DFT results

With r²SCAN+rVV10, we obtain for Zr₄AsTe₅ (space group C2/m) a spectral position of the reflectivity minimum of 450 nm and a reflectance at the dip of 30 %.
With r2SCAN, we obtain for Sr₂Al₃Si₄ (space group Cmce) a spectral position of the reflectivity minimum of 490 nm and a reflectance at the dip of 58 %.